## NbS7SeW3 in P3m1, neutral sulfur-on-tungsten antisite (site 2 of 3), 36-atom simulation cell, with respect to the elemental phases
r2SCAN+D3(BJ) results
defect formation enthalpy ΔH_f: 5.7 eV